DFT results

When an In atom (bonded to 5 O; to 6 O without the defect; 3.43 Å from the defect) at an O vacancy holding two H (charge 0; as two H on metals; the missing O was bonded to 1 In, 1 Ga and 2 Zn; nearest metals Ga at 1.9 Å, Zn at 2.1 Å, Zn at 3.1 Å, In at 3.3 Å and In at 3.4 Å) in amorphous InGaZnO4 quenched at 270 K/ps is calculated with LAK on r2SCAN geometries (remark: such values missed their lab check, which had only other elements; a learned potential made the glass; includes a lasting rearrangement of the glass), the quadrupole coupling C_Q of ¹¹⁵In is 265 MHz.
When an In atom (bonded to 5 O; 2.78 Å from the defect) at interstitial H (charge +1; as a hydroxyl; nearest metals In at 2.5 Å, In at 2.6 Å, In at 2.7 Å, In at 2.8 Å and In at 3.0 Å) in a-In2O3 is calculated with HSE06 on r2SCAN geometries (remark: such values missed their lab check, which had only other elements; a learned potential made the glass; the sign means little, as η is near 1), the quadrupole coupling C_Q of ¹¹⁵In is -204 MHz.
When an In atom (bonded to 5 O; to 6 O without the defect; 2.40 Å from the defect) at an O vacancy (charge +2; the missing O was bonded to 3 In; nearest metals In at 2.3 Å, In at 2.4 Å, In at 2.5 Å, In at 2.8 Å and Ga at 3.7 Å) in amorphous In-Ga oxide (In:Ga = 3:1) is calculated with r2SCAN (remark: such values missed their lab check, which had only other elements; a learned potential made the glass), the quadrupole coupling C_Q of ¹¹⁵In is 242 MHz and the field-gradient asymmetry η is 0.82.